First-principles data

Calculations on an O vacancy (charge +1; the missing O was bonded to 2 In, 1 Ga and 1 Zn; nearest metals Ga at 1.5 Å, Zn at 2.0 Å, In at 2.1 Å, In at 2.6 Å and Zn at 3.3 Å) in InGaZnO4 quenched into the amorphous state at 3 K ps⁻¹ with LAK on r²SCAN geometries (remark: not checked against measurements; a learned potential made the glass; this form is never the stable one in HSE06) yield a standard deviation of the whole ESR pattern from In, Ga and H hyperfine splittings of 46.3 mT, a standard deviation of the whole ESR pattern from In, Ga and H hyperfine splittings (without the nucleus that adds most) of 11.7 mT and a participation ratio of the spin (as a share of a cell of about 170 atoms) of 0.053.